First-principles data

| compound | symmetry | system | functional | remark | result |
|---|---|---|---|---|---|
| SrIrSi | No. 198 | (001) facet, t_film = 9.7 Å | HSE06 hybrid DFT | - | calculated band gap 0.00 eV |
| La2OS2 | Ibam | Se substituting for O, 1 in 6 | HSE06 hybrid DFT | - | calculated widest gap near the Fermi level 1.723 eV; calculated gap between filled and empty levels 1.723 eV |
| Hf6Te7Se5 | No. 6 | - | MACE-MPA-0 (machine-learned potential) | doubtful: it includes the strain energy of another functional's geometry | energy of mixing from HfSe2 and HfTe2 in the R-3m structure 4.801 meV/atom |
| Y3Sc2InN6 | No. 99 | Sc_Y (q = 0) center (site 1 of 3), 48 atoms per supercell | r2SCAN meta-GGA | - | calculated widest gap near the Fermi level 0.637 eV; calculated gap between filled and empty levels 0.637 eV |
| La4N2Se3 | No. 15 | - | MS-PBEl | - | calculated widest gap near the Fermi level 1.918 eV; calculated gap between filled and empty levels 1.918 eV |
| 2H β-gallium monoselenide | - | vanadium-for-Ga substitution, substitution level 1/16 | r2SCAN+D3(BJ)-ATM | doubtful: it includes the strain energy of another functional's geometry | substitution energy 0.95 eV |
| Mo2AlC | No. 160 | Mn_Mo center (site 2 of 2), substitution level 1/14 | MACE-MPA-0 (machine-learned potential) | - | substitution energy 0.20 eV |
| Ni6Co3Cu2Al | Immm | - | EAM (force field) | - | transverse speed of sound in a polycrystal 2.771 km/s; elastic Debye temperature 409.6 K |
| RhSn4 | No. 125 | - | PET-OMat-S (machine-learned potential) | - | bulk modulus 54 GPa |
| ordered Sn0.125Ge0.125Si0.75 | No. 25 | - | r2SCAN meta-GGA | - | lattice constant a 3.959 Å; lattice constant b 3.960 Å; lattice constant c 11.26 Å |
| CsTlZn2Sb2 | No. 164 | - | PET-OMat-S (machine-learned potential) | without LO-TO splitting | top optical phonon 182 cm⁻¹ |
| AgAuAl | Fmm2 | - | HSE06 hybrid DFT | doubtful: it includes the strain energy of another functional's geometry | energy of mixing from Au2Al and Ag2Al in the I4/mmm structure -22.38 meV/atom |